First-principles data

| Compound | System | Method | Density of states within about 0.2 eV of the Fermi level [states/eV per atom] | Spin polarisation near the Fermi level [%] | Largest spin moment on one atom [μB] |
|---|---|---|---|---|---|
| Co2Ni7 | (11-20)-oriented film, around 8 Å thick, {211} surface in the parent cubic setting, substitutional Cu on the outermost Ni sites | r²SCAN | 0.914 | -72.72 | 2.030 |